| compound | space group | theory | largest spin moment on one atom [μB] |
|---|---|---|---|
| LiCu2NiF7 | C2/c | PBE+U | 1.830 |
| Rb3V2O2F7 | C2/c | r²SCAN | 1.050 |
| CoNiTi2O6 | R3 | r²SCAN | 2.660 |
| MgMnRu3O8 | P6_3mc, hexagonal | r²SCAN | 4.300 |